SrPt2Zn3 [P6/mmm] was studied in r2SCAN, where its mean density of states in a window of roughly ±0.4 eV centred on E_F equals 0.357 states/eV per atom.

Within HSE03, Hf3VC2As2 [P3m1] is found to have a mean density of states in a window of roughly ±0.4 eV centred on E_F of 0.379 states/eV per atom.